Calculated properties

compound & space group & case & theory & remark & result \\
\hline
quartz (SiO2) & P3221 & P_{Si}-Va_{O}, charge -1, atom: P with 2 O at 1.67 to 1.68 Å and 1 Si at 2.33 Å, part of the defect & PBEsol ΔSCF on r2SCAN geometries & such values missed their lab check, which had only other elements & P 2p core-level binding energy shift relative to substitutional P on the Si site in charge state +1 -6.15 eV \\
In4AsP3 & P-43m & interstitial Ru, an ordered alloy & HSE & a lower state may be missing; less sure for a partly filled d or f shell; this method missed its lab check & transition level ε(+1/0) measured from the VBM 0.75 eV; transition level ε(+1/0) measured down from the CBM 0.39 eV \\
reaction Rh(C2H4)2(acac)* → Rh(CH3C(O)CHC(CH2)O)(C2H4)2* + H* on Rh(111) & - & acac: acetylacetonate & RPBE//rev-vdW-DF2 & it probably has a faster way to split; the reactant is unbound in this method, so this means little & energy barrier for the surface reaction from the adsorbed initial state 0.55 eV \\
amorphous In-Ga-Zn-O (In:Ga:Zn = 3:1:2) & - & Ga atom (bonded to 4 O; 2.94 Å from the defect) at an O vacancy (charge 0; the missing O was bonded to 2 In and 1 Ga; nearest metals In at 1.5 Å, In at 1.6 Å, Ga at 2.9 Å, Ga at 3.1 Å and In at 3.4 Å) & r²SCAN & such values missed their lab check; a learned potential made the glass; it may ionize in a larger cell; includes a lasting rearrangement of the glass & ⁷¹Ga quadrupole coupling C_Q (eQV_zz/h) 16.0 MHz; quadrupolar asymmetry 0.08 \\